Q: What does r2SCAN meta-GGA give for In4Sn3Ta3S20 [P1]?
A: The volume is 24.1 Å^3/atom.

Task: estimate the r2SCAN meta-GGA result for Ni3As [Cmcm] (remark: the magnetic order is undecided).
Answer: magnetization M 0.06 μB/atom

Q: What does r2SCAN+U+rVV10 give for V2MgF12 [R-3]?
A: The volume is 12.0 Å^3/atom.

Q: What does r2SCAN meta-GGA give for NaLiBa2B12Se2 [C2221]?
A: The formation energy is -0.65 eV/atom.

Task: estimate the r2SCAN+rVV10 result for Mg8Th6Na2RbP8N6H [R3m].
Answer: formation energy -1.28 eV/atom

Q: What does r2SCAN meta-GGA give for Zn2La6O6Te2Se3 [Imm2]?
A: The formation energy is -2.80 eV/atom.

Q: What does the study of doping limits (r2SCAN, against HSE06's band edges) give for Al2Cd2O5 [Ima2]?
A: The p-type pinning level E_pin − E_VBM is 0.64 eV.

Q: What does r2SCAN meta-GGA give for Ni16V2Ta4Ge7 [I4/mmm]?
A: The mass per unit volume is 10.43 g cm⁻³, the E_coh is 5.26 eV/atom and the density of states at the Fermi level is 0.567 per eV per atom.